DFT results

| crystal | space group | theory | remark | enthalpy of mixing ΔH_mix from the I-4 end members Ag2AlBS4 and Na2AlBS4 [meV/atom] |
|---|---|---|---|---|
| AlAgNaBS4 | C2, #5 | HSE06 | doubtful: it includes the strain energy of another functional's geometry | 25.88 |